Computed values

We ran Boltzmann equation in r2SCAN+rVV10 on Sr₃OI₃Br [No. 2] (temperature: 300) and found that its mean lattice thermal conductivity in r2SCAN with dispersion forces at 300 K is 0.52 W/(m K), its lattice thermal conductivity in its worst direction at 300 K by the Boltzmann equation in r2SCAN is 0.41 W/(m K), its ratio of the best direction's lattice thermal conductivity to the worst's at 300 K by the Boltzmann equation in r2SCAN is 1.49, its mean width of the phonons, as a share of their frequency, at 300 K by the Boltzmann equation in r2SCAN is 4.6 % and its share of the lattice thermal conductivity that is tunnelling between modes at 300 K by the Boltzmann equation in r2SCAN is 30 %.
We ran Boltzmann equation in r2SCAN+rVV10 on Sr₃Bi₂Te₂S₄ [No. 166] and found that its mean lattice thermal conductivity in r2SCAN with dispersion forces at 300 K is 2.28 W/(m K).